{"formula": "AlSbSe", "sg": "Cm", "xc": "SCAN0", "calculated Eg (direct) [eV]": 3.002}
{"formula": "KHSe", "sg": "Cc", "xc": "HSE06", "calculated Eg (direct) [eV]": 3.717, "optical transition energy (median) [eV]": 8.252}
{"formula": "LiI", "sg": "P63/mmc", "xc": "RS-DDH", "calculated Eg (direct) [eV]": 5.962, "experiment": "LiI (Fm-3m): band gap 6.0 eV"}
{"formula": "SrTi3O7", "sg": "P21/m", "case": "uniaxial strain ε = -1% along [100]", "xc": "r²SCANh", "calculated Eg (direct) [eV]": 4.059}
{"formula": "Mg2Ti2Ir2InAl", "sg": "P-4m2", "case": "+1% (001) biaxial strain", "xc": "HSEsol", "calculated Eg (direct) [eV]": 1.561, "optical transition energy (median) [eV]": 3.214}
{"formula": "NaBaHgBi", "sg": "F-43m", "case": "+1.5% (111) biaxial strain", "xc": "SCAN0", "calculated Eg (direct) [eV]": 1.712}
{"formula": "SnTeS4", "sg": "P2/m", "case": "+3% shear strain between [100] and [010]", "xc": "N12", "calculated Eg (direct) [eV]": 1.283}
{"formula": "Cs2Ag2ZrSe4", "sg": "C222", "xc": "LDA", "calculated Eg (direct) [eV]": 2.097}